| formula | space group | theory | mean radius of the first coordination shell around the tellurium site [angstrom] |
|---|---|---|---|
| Li₂SiTe₃ | Cc | r2SCAN | 2.532 |
| gallium sesquitelluride (Ga₂Te₃) | Cc | r2SCAN | 2.648 |
| CsHTe₃ | P2₁ | r2SCAN | 2.560 |
| Na₂Cu₂ZrTe₄ | C2/m | r2SCAN | 2.910 |
| ZrTiTe₄Br₄ | C2 | r2SCAN+D3(BJ) | 2.669 |
| RbKTe₅ | Cm | PBEsol | 2.967 |